Calculated properties

At the PBEsol ΔSCF on r2SCAN+rVV10 geometries level, a surface O atom (bonded to 3 Hf, and to Si of the adsorbate; 0.5 Å below the adsorbate-free surface's top heavy atom) beside intact adsorbed Si(OEt)4 on bare, unpassivated (-111) surface of the monoclinic polymorph of HfO2 (adsorbate coverage of 0.76 per nm²) (remark: its lab check passed, but had no case like this) shows a core-level O 1s binding energy (from the vacuum level of the adsorbate-free surface, calibrated to one measured line) of 536.39 eV and a core-level O 1s binding-energy shift (relative to the substrate's own line) of 0.74 eV.

At the PBEsol ΔSCF on r2SCAN+rVV10 geometries level, a surface O atom (bonded to H and Si, and to Ta of the adsorbate; donating an H bond to O; 0.1 Å below the adsorbate-free surface's top heavy atom) beside the adsorbed product of the step O-TaCl4* + NH3 → O-TaCl3(NH2)* + HCl (earlier: TaCl5 binds at O-H and loses Cl as HCl) on (101) surface of α-cristobalite SiO2 with a single-silanol density of 4.9 nm⁻² (adsorbate coverage of 0.61 per nm²) (remark: its lab check passed, but had no case like this; the product may have lower forms) shows a core-level O 1s binding energy (from the vacuum level of the adsorbate-free surface, calibrated to one measured line) of 539.08 eV and a core-level O 1s binding-energy shift (relative to the substrate's own line) of 1.14 eV.

According to HSE06 ΔSCF on r2SCAN+rVV10 geometries, a surface O atom (bonded to 2 Zn, and to Si of the adsorbate; 0.2 Å above the adsorbate-free surface's top heavy atom) beside the adsorbed product of the step Si2Cl6 → SiCl3* + SiCl3* (SiCl3 = trichlorosilyl) on clean wurtzite ZnO(10-10) (adsorbate coverage of 0.75 per nm²) (remark: its lab check passed, but had no case like this; the product may have lower forms) has a core-level O 1s binding energy (from the vacuum level of the adsorbate-free surface, calibrated to one measured line) of 536.76 eV and a core-level O 1s binding-energy shift (relative to the substrate's own line) of 1.39 eV.

According to PBEsol ΔSCF on r2SCAN+rVV10 geometries, a surface O atom (bonded to H and 2 Al, and to Al of the adsorbate; donating 2 H bonds to O; 0.1 Å above the adsorbate-free surface's top heavy atom) beside the adsorbed product of the step O-AlMe(OiPr)* + O3 → O-AlMe(OCMe2-OOOH)* (earlier: AlMe2(OiPr) monomer binds at O-H and loses Me as CH4) on hydroxylated α-Al2O3(0001) (15.3 bridging OH/nm²) (adsorbate coverage of 0.73 per nm²) (remark: its lab check passed, but had no case like this; the product may have lower forms) has a core-level O 1s binding energy (from the vacuum level of the adsorbate-free surface, calibrated to one measured line) of 536.21 eV and a core-level O 1s binding-energy shift (relative to the substrate's own line) of 1.87 eV.